Computed values

Indium on the tin site next to indium on the tin site in rutile tin dioxide (charge 0, spin 1, about Cs symmetry, nucleus: Sn with 6 O at 2.01 to 2.16 Å, 5.13 Å from the atom with the most spin) was studied in PBEsol on HSE06 geometries (remark: not a gapped ground state in this method; the isotropic part lacks core polarization), where its isotropic ¹¹⁹Sn hyperfine coupling a equals 78.6 MHz and its axial ¹¹⁹Sn hyperfine coupling b (A∥ = a + 2b) equals 2.03 MHz.